Simulation summary

## B transfer between bridging O atoms on the same Si⁴⁺ (Si–O–Si angles 137° and 138°) around site 79 in a-SiO2 model A
PET-MAD (a learned potential) results
energy difference for the hop (final minus initial): 0.700 eV
diffusion barrier: 2.45 eV

## (10-14) Ru GB with S solute in interstitial void 1
r2SCAN results
ΔE_seg per defect: -2.70 eV
excess free volume: 0.572 Å
RA product: 0.6163 fΩ m²

## Σ5(210) grain boundary in Cu (structure 2) with S at interstitial site 2
LDA (Quantum ESPRESSO, on a learned potential's structure) results
ΔE_seg per defect: -0.824 eV
E_GB: 0.738 J m⁻²

## oxygen on Ti(0001)
HSE06 (our DFT code, free layers: 2, k points: 12, layers: 4, vacuum ang: 18) results
adsorption energy of oxygen at a coverage of 1/4 ML: -6.40 eV
differential O adsorption energy from 1/4 to 1/2 ML: -6.09 eV
work-function change Δφ at 1/4 monolayer: -0.35 eV

## amorphous Ti0.50Si0.50 contact on Si (wide sample 4) with As in place of the Si atom at site 1 in the film (adjacent to 2 Ti and 4 Si)
r2SCAN results
added volume ΔV from the dopant: 4.02 Å3
post-dopant-removal residual energy: 0.00076 eV
residual volume change after dopant removal (absolute value): 0.078 Å3

## Σ9(221) GB in Ir
PET-MAD (a learned potential) results
E_GB: 1.17 J m⁻²
excess free volume: 0.290 Å

## Sb substituting for Si in plane 5 (site 3, 4 Si neighbors) at the a-Ti0.50Si0.50/Si interface, wide sample 3
r2SCAN (VASP, relaxed) results
E_seg relative to the bulk: -0.288 eV
electron barrier height shift: -0.338 eV
added volume ΔV from the dopant: 5.26 Å3

## oxygen on Nb(110) at +10% strain
PET-MAD (a learned potential) results
adsorption energy of oxygen at a coverage of 1/4 ML: -6.23 eV
differential O adsorption energy from 1/4 to 1/2 ML: -5.88 eV
differential O chemisorption energy (1/2 → 1 ML): -5.12 eV
ν_⊥(O) at 1/4 ML: 454 cm-1

## Rh Σ5(210) GB with interstitial Si (site 1) and a vacancy (compressed site)
LDA (CP2K, on a learned potential's structure) results
RA product: 0.7998 fΩ m²

## oxygen on a monolayer of Mo on Tc on Mo(110) at -3% strain
HSE06 (our DFT code, free layers: 2, k points: 12, layers: 4) results
adsorption energy of oxygen at a coverage of 1/4 ML: -4.52 eV
differential O adsorption energy from 1/4 to 1/2 ML: -3.75 eV
work-function change Δφ at 1/4 monolayer: -0.12 eV

## P_Ge substitutional defect with 2 Ti, 3 Ge and 1 Si neighbours in the a-Ti0.33(Si,Ge)0.67 contact layer on Si0.5Ge0.5 (site 4 of sample 4)
r2SCAN results
added volume ΔV from the dopant: -3.15 Å3
post-dopant-removal residual energy: 0.0012 eV
residual volume change after dopant removal (absolute value): 0.21 Å3

## Σ5(310) grain boundary in Cu (structure 2) with C at interstitial site 1
PET-MAD (a learned potential) results
ΔE_seg per defect: -0.789 eV
E_GB: 0.657 J m⁻²
excess free volume: 0.393 Å